VGeSi (P3212) was studied in r2SCAN, where its abs(CQ) for Ge equals 27.1 MHz, its highest Ge NQR frequency equals 4.47 MHz, its electric field gradient Vzz at Si equals -2.39 ×10²¹ V/m² and its EFG asymmetry parameter η at the Si site equals 0.67.
Within r2SCAN, Al4NiMnY2 (Amm2) is found to have an abs(CQ) for Ni of 14.8 MHz and a highest Ni NQR frequency of 7.45 MHz.
Within r2SCAN, Rh9Y3Si2Sb3 (P-62m) is found to have an abs(CQ) for Sb of 31.8 MHz and a highest Sb NQR frequency of 9.39 MHz.
Within r2SCAN, In3Pd2Ca2 (C2/m) is found to have an abs(CQ) for Pd of 127 MHz and a highest Pd NQR frequency of 37.6 MHz.
Mn2CuAc3O9 (P-3m1) was studied in r²SCAN+U, where its abs(CQ) for Mn equals 0.655 MHz and its highest Mn NQR frequency equals 0.197 MHz.
Ga2MoNb2 (P4/mbm) was studied in r2SCAN, where its abs(CQ) for Mo equals 1.66 MHz, its highest Mo NQR frequency equals 0.497 MHz, its electric field gradient Vzz at Ga equals -2.92 ×10²¹ V/m², its EFG asymmetry parameter η at the Ga site equals 0.09, its abs(CQ) for Ga equals 12.1 MHz and its highest Ga NQR frequency equals 6.04 MHz.
Within r²SCAN+rVV10, MgN2I2 (C2/m) is found to have an abs(CQ) for N of 5.68 MHz, a highest N NQR frequency of 4.26 MHz, an electric field gradient Vzz at I of -4.39 ×10²¹ V/m², an EFG asymmetry parameter η at the I site of 0.04, an abs(CQ) for I of 73.0 MHz and a highest I NQR frequency of 21.9 MHz.
Within r²SCAN+rVV10, TaSbSe4 (C2/m) is found to have an abs(CQ) for Sb of 71.7 MHz and a highest Sb NQR frequency of 21.4 MHz.